Simulation summary

compound & symmetry & case & theory & net magnetic moment μ [μB/atom] \\
\hline
Co$_3$Pt$_2$Ni$_3$ & Pm & uniaxial ε_[010] = +4.5%, ε$_⊥$ = 0 & DFT (PBEsol) & 0.98 \\
PtFeNi$_6$ & Fm-3m & - & LDA (VWN) & 0.86 \\
HfTi$_3$Se$_8$ & Cmmm & - & DFT (PBEsol) & 0.11 \\
CoAl & Pmm2 & started as Pm & DFT-LDA & 0.33 \\
MnWF$_6$ & R-3 & - & DFT (PBE) & 0.38 \\
LaMn$_4$C & Amm2 & - & DFT (PBE) & 0.00 \\
LaBiRu$_2$O$_6$ & R32 & at a pressure of 7.5 GPa & DFT (PBEsol) & 0.20 \\
WNbCo$_6$ & P-6m2 & - & DFT (PBEsol) & 0.00 \\